Simulation summary

CaZn2As2 (P-3m1)
functional: r²SCAN+rVV10
electron effective mass m*: 0.21 m0